Calculated properties

tetragonal BiSO in I4/mmm was studied in r²SCAN, where its formation energy equals -0.9 eV per atom.

orthorhombic La3P2S in Immm was studied in HSE06, where its formation energy equals -2.1 eV per atom.

Within MACE-MPA-0 (machine-learned potential), tetragonal CaMnSn in P4/nmm (in the unit cell of CaRhSn) (remark: without LO-TO splitting) is found to have a highest zone-center phonon of 162 cm⁻¹.

cubic Ba2LaSbO6 in Fm-3m was studied in HSE06, where its lowest optical phonon at the zone centre (negative if imaginary) equals -114.3 cm⁻¹.

SrCuIrGe2 in I-4m2 was studied in r²SCAN, where its resistivity times mean free path, ρλ (along c) equals 15.41 10⁻¹⁶ Ω m².

Within PBEsol+SOC, tetragonal FeGe2 in I4/mcm (under biaxial strain of +2.4% in the (110) plane) is found to have a density of states within about 0.2 eV of the Fermi level of 0.522 states/eV per atom, a largest spin moment on one atom of 1.468 μB and a largest orbital moment on one atom, in size of 0.026 μB. Measurements on unstrained FeGe2 (I4/mcm) find an ordered moment of 1 μB (for Fe, 4.2 K, approximate).

Within HSE06, NiAs-type SnCu (+2.4% biaxial strain parallel to (10-10), zero out-of-plane strain) (remark: doubtful: the k-mesh, or the interpolation on it, may be too coarse) is found to have a density of states within about 0.2 eV of the Fermi level of 0.289 states/eV per atom and a mean Fermi velocity of 12.82 10⁵ m/s.

Within LDA, rhombohedral Nb2Cr3Mo in R-3m is found to have a density of states within about 0.2 eV of the Fermi level of 1.247 states/eV per atom.